First-principles data

- orthorhombic PdV4 in Fmmm: WC DOS within ~0.2 eV of EF 1.199 states/eV per atom
- Nb2VC2 in P4/mbm: PBEsol volume 10.9 Å³ per atom
- monoclinic BaO3Ti in C2/m: optPBE-vdW (remark: doubtful: it includes the strain energy of another functional's geometry) ΔHf -3.28 eV per atom; vs observed: BaO3Ti (P4mm): formation enthalpy = -1647 kJ/mol (298 K)
- ScSCl in Pmmn, sheet, 2 layers: PBEsol theoretical bandgap 2.01 eV
- Ag6SiSO8 in I41/amd, Cd substituting for Ag (4-fold site), 1 in 12: r2SCAN lattice constant a 6.894 Å, c-axis lattice parameter 18.35 Å, mean dopant–neighbour distance over the 4 closest atoms 2.389 Å, change in cell volume per atom 0.483 %
- Ti2GaN in P63/mmc, Mo substituting for Ti, 1 in 16: LDA DOS within ~0.4 eV of EF 0.443 states/eV per atom
- monoclinic K2LaO4Y in P2/m, Sr at the K position (site 2 of 2), 1/8 substitution: PET-MAD-S 1.6 (machine-learned potential) substitutional energy -1.09 eV
- CoPt2Ni in I4/mmm: PBEsol elastic stiffness c12 207.9 GPa, elastic stiffness c13 196.3 GPa, elastic stiffness c33 342.6 GPa, elastic stiffness c44 144.7 GPa, maximum local spin moment 1.904 μ_B, ν_VRH 0.299
- GeSi2 in Pm: r2SCAN lattice constant a 6.753 Å, lattice constant b 3.900 Å, c-axis lattice parameter 9.535 Å
- (11-20)-oriented hexagonal BCNa surface in P6_3/mmc, 7.0 Å thick layer: PBEsol theoretical minimum direct band gap 1.165 eV
- monoclinic Se4SnZr in P2_1/m: PET-OMAD-S+D3(BJ) (machine-learned potential) (remark: without LO-TO splitting) highest optical phonon frequency at Γ 256 cm-1
- orthorhombic InS in Pnnm, Bi at the In position, with 6.25% bismuth: LDA theoretical E_LUMO − E_HOMO 0.000 eV
- scheelite-type BaWO4 in I41/a, Ru substituting for W, 1 in 4: r2SCAN theoretical maximum gap around the Fermi energy 1.701 eV, theoretical E_LUMO − E_HOMO 1.230 eV
- In2SnTe in I-42d, P substituting for Sn, 1 in 8: r2SCAN (remark: doubtful) substitutional energy -0.17 eV
- CaCl2 in P42/mnm, (101) surface, 3.5 Å film: HSEsol (remark: doubtful: it includes the strain energy of another functional's geometry) γ_surf 0.35 J m⁻²
- (111)-oriented cubic RhSr2 surface in Fm-3m, 8.3 Å thick layer: r2SCAN work function 2.36 eV
- trigonal PtSSe in P-3m1, Ga at the Pt position, 1/8 substitution: LDA (remark: doubtful: it includes the strain energy of another functional's geometry) substitutional energy -0.43 eV
- cubic Ca6OSn2 in Fm-3m: TASK electron effective mass 0.19 m0
- rhombohedral K5LiSb2 in R-3m: PBEsol theoretical minimum direct band gap 0.749 eV
- Ti2RhC in R-3m, (11-20) surface, 8.9 Å film: HSE06 theoretical bandgap 0.00 eV
- tetragonal CoIn2Sc3 in P4/mmm, neutral Sc vacancy defect (12-fold site), 24-atom simulation cell: r²SCAN+rVV10 (remark: doubtful) DOS within ~0.4 eV of EF 0.416 states/eV per atom
- (100)-oriented tetragonal BaGa4 surface in I4/mmm, 9.1 Å thick layer: r²SCAN+SOC work function 3.55 eV
- tetragonal Ga3Ir2Pd in P4/mmm: PBEsol DOS within ~0.2 eV of EF 0.245 states/eV per atom
- rhombohedral BaSrZn2 in R3m: SOGGA DOS within ~0.4 eV of EF 0.985 states/eV per atom